Calculated properties

Task: estimate the rev-vdW-DF2//r2SCAN+rVV10 result for the etch step (*Si)2(*SiF)Si• + ClF3(g) → (*Si)2(*SiF)SiF + ClF2(g) (the dangling bond taking F from ClF3) on Si(100)-(2×1):F with one F on each dimer atom (A = 1.18 nm² per surface cell) (remark: not checked against measurements).
Answer: adsorption energy before reaction (negative if bound) -0.42 eV

Task: estimate the RPBE//r2SCAN+rVV10 result for the reaction SiH2Cl2(g) → SiH2Cl* + Cl* (dissociative adsorption; the two halves go to facing atoms of two dimer rows) at whichever two nearby dimer atoms give the lowest path (bare Ge and bare Ge) on clean Ge(001)-2×1, strained by −3.0% in its plane (2.41 nm² cell) (remark: not checked against measurements).
Answer: adsorption energy before reaction (negative if bound) 0.38 eV and reaction energy with the separated reactants as the zero of energy, to the product -0.24 eV

Task: estimate the ωB97M-V//r2SCAN+rVV10 with a CCSD(T) cluster correction result for the etch step (*Ge)2SiF2 + HF(g) → (*Ge)SiF3 + *GeH (HF breaking the Si-Ge back bond; once the site has reacted with 1 HF) on Si<sub>0.5</sub>Ge<sub>0.5</sub>(100)-(2×1), with one H on each dimer atom (initial bond lengths at one Si site: Si–F 1.60 and 1.60 Å, Si–Ge 2.37 and 2.37 Å, cell area 1.22 nm²) (remark: not checked against measurements; one random arrangement of the alloy).
Answer: adsorption energy before reaction (negative if bound) -0.25 eV and reaction energy with the separated reactants as the zero of energy -1.11 eV

Q: What does HSE06-D3(BJ)//r2SCAN+rVV10 give for the etch step COF2(g) → COF (on 1 O) + F (on 1 Ti) (COF2 breaking its C-F bond) on (110)-oriented rutile TiO<sub>2</sub> with a bare surface (A = 1.15 nm² per surface cell) (remark: not checked against measurements; sensitive to the slab's thickness)?
A: The adsorption energy before reaction (negative if bound) is -0.66 eV and the reaction energy with the separated reactants as the zero of energy is -1.79 eV.

Task: estimate the ωB97M-V//r2SCAN+rVV10 result for the etch step (*N)2Si(OH)2 + H2O(g) → (*N)Si(OH)3 + *NH (H2O breaking the Si-N back bond; once the site has reacted with 1 H2O; the site also has a dative bond to *NH2) on β-Si<sub>3</sub>N<sub>4</sub>(0001) surface with 6.0 NH<sub>2</sub> and 6.0 NH groups per nm² (A = 1.50 nm² per surface cell) (remark: not checked against measurements).
Answer: adsorption energy before reaction (negative if bound) -0.55 eV

Q: What does HSE06-D3(BJ)//r2SCAN+rVV10 with a ωB97M-V cluster correction give for the reaction SiH4(g) + H* → SiH3* + H2(g) (exchange with a surface group; the molecule's Si atom gives one of its own H atoms to the leaving group, and takes the surface's) at a surface C atom on H-covered 4H-SiC(000-1) (0.98 nm² cell) (remark: not checked against measurements)?
A: The reactant adsorption energy (negative if bound) is -0.22 eV, the energy of reaction ΔE<sub>r</sub> (reactants and products both separated) is -0.29 eV, the reaction energy from isolated reactants to adsorbed products (before desorption) is -0.35 eV and the desorption energy of the gaseous byproduct is 0.05 eV.

Q: What does RPBE//r2SCAN+rVV10 give for the reaction O-H* + ZnMe2 → O-ZnMe* + CH4 (first ligand exchange) on hydroxylated wurtzite ZnO(0001) with 5.6 bridging OH/nm² (lateral cell area of 1.08 nm²) (remark: not checked against measurements; the polar slab has an unscreened field)?
A: The adsorption energy before reaction (negative if bound) is 0.26 eV, the E<sub>rxn</sub> (separated products vs. separated reactants) is -0.99 eV, the reaction energy from separated reactants to adsorbed products, before desorption is -0.81 eV and the desorption energy E<sub>des</sub> (gaseous product) is -0.18 eV.

Task: estimate the RPBE//r2SCAN+rVV10 result for the etch step *Al + *OH + HF(g) → *Al-F + H2O(g) (HF turning OH into H2O) on AlN(0001), with OH on three in four of the top Al atoms and H2O on the rest (1.00 nm² cell) (remark: not checked against measurements; other bonds change too; the polar slab has an unscreened field; the surface is metastable, as it has a lower form).
Answer: adsorption energy before reaction (negative if bound) -0.47 eV

Task: estimate the HSE06-D3(BJ)//r2SCAN+rVV10 result for the etch step (*O)2Si(CH3)2 + HCl(g) → (*O)2SiCl(CH3) + CH4(g) (HCl replacing CH3) on amorphous SiO<sub>2</sub> with 4.1 × 10¹⁴ Si-CH<sub>3</sub> groups/cm² (reacting Si: initial d(Si-O) = 1.64, 1.65 Å, d(Si-C) = 1.84, 1.85 Å, 1.84 Å bond broken, 1.45 nm² supercell) (remark: not checked against measurements; one patch of a glass that a learned potential made; one site of one small amorphous model).
Answer: reactant adsorption energy (negative if bound) -0.33 eV

Q: What does r2SCAN+rVV10 give for the ligand transfer F* + BCl3 → Cl* + BFCl2, which hands Cl to a top Hf atom (originally bonded to 5 F and 3 O; already with 2 Cl in place of as many F; already 2.8 Å from its original site) on fluorine-terminated m-HfO<sub>2</sub>(-111) with a F surface density of 18.3 nm⁻² (A = 1.31 nm² per surface cell) (remark: not checked against measurements; the starting surface has a lower form; the surface is metastable, as it has a lower form)?
A: The adsorption energy before reaction (negative if bound) is -0.80 eV and the reaction energy ΔE = E(separated products) − E(separated reactants), lowest-energy surface structure found is -0.42 eV.

Q: What does r2SCAN+rVV10 give for the reaction AsH3(g) → AsH2* + H* (dissociative adsorption) at the two atoms of one dimer (bare Si and bare Si) on clean Si0.75Ge0.25(001)-2×1, strained to the lattice of Si (−1.0%) (2.36 nm² cell) (remark: not checked against measurements; one random arrangement of the alloy)?
A: The adsorption energy before reaction (negative if bound) is -1.00 eV and the reaction energy with the separated reactants as the zero of energy, to the product is -2.45 eV.

Q: What does r2SCAN+rVV10 give for the reaction C3H8(g) → CH(CH3)2* + H* (dissociative adsorption; CH(CH3)2 goes to the Ga atom and H to the N atom) at two bonded surface atoms (bare Ga and bare N) on clean GaN (10-10) facet (lateral cell area of 1.32 nm²) (remark: not checked against measurements)?
A: The adsorption energy before reaction (negative if bound) is -0.54 eV and the reaction energy with the separated reactants as the zero of energy, to the product is -1.76 eV.

Task: estimate the HSE06-D3(BJ)//r2SCAN+rVV10 result for the reaction O-H* + SiMe3(NMe2) → O-SiMe3* + HNMe2 (first ligand exchange) on amorphous Al<sub>2</sub>O<sub>3</sub> with 7.2 OH/nm² (lateral cell area of 1.11 nm²) (remark: not checked against measurements; one patch of a glass that a learned potential made).
Answer: adsorption energy before reaction (negative if bound) -1.14 eV, E<sub>rxn</sub> (separated products vs. separated reactants) -1.11 eV, reaction energy at the most stable site found, from separated reactants to separated products -1.18 eV, reaction energy from separated reactants to adsorbed products, before desorption -1.76 eV and desorption energy E<sub>des</sub> (gaseous product) 0.65 eV

Q: What does r2SCAN+rVV10 give for the etch step HF(g) → F (on 1 Al) + H (on 1 Al and 2 Ni) (HF breaking its H-F bond) on NiAl (110) surface, no adsorbates (A = 0.92 nm² per surface cell) (remark: not checked against measurements)?
A: The adsorption energy before reaction (negative if bound) is -0.28 eV and the reaction energy with the separated reactants as the zero of energy is -1.51 eV.

Task: estimate the rev-vdW-DF2//r2SCAN+rVV10 result for the ligand transfer O* + PCl3 → O-PCl2* + Cl*, which hands Cl to a top Ga atom (originally bonded to 3 O) on clean β-Ga<sub>2</sub>O<sub>3</sub>(010) (A = 1.37 nm² per surface cell) (remark: not checked against measurements; the surface is metastable, as it has a lower form).
Answer: adsorption energy before reaction (negative if bound) -1.04 eV and reaction energy with the separated reactants as the zero of energy -3.03 eV

Task: estimate the rev-vdW-DF2//r2SCAN+rVV10 result for the ligand transfer F* + AlCl(CH3)2 → Cl* + AlF(CH3)2, which hands Cl to a top Al atom (originally bonded to 6 F) on 6-fold site of α-AlF<sub>3</sub>(01-12) (A = 1.92 nm² per surface cell) (remark: not checked against measurements).
Answer: adsorption energy before reaction (negative if bound) -2.04 eV, reaction energy at infinite separation of both reactants and products 0.10 eV, reaction energy from the separated reactants to the adsorbed products, before desorption -2.37 eV and desorption energy of the product molecule 2.47 eV